| Compound | Symmetry | Functional | Formation energy [eV per atom] |
|---|---|---|---|
| Zr3In2Ga3 | P-6m2 | PET-OMat-S (machine-learned potential) | -0.28 |
| Ge3As4 | I-43d | SevenNet-l3i5 (machine-learned potential) | 0.14 |